According to PBE+D3(BJ), a two-dimensional (2D) nanosheet of Ge5SiAsP5 (remark: doubtful) has an E_vac − E_VBM of 5.8 eV. At the PBEsol level, the (100) surface plane of monoclinic Ga2O3 (thickness t = 17.9 Å) shows a theoretical energy gap of 2.3 eV. Experimentally, bulk Ga2O3 (β, C2/m) has an optical gap of 4.7 eV (single crystal, (100) face, UV transmission).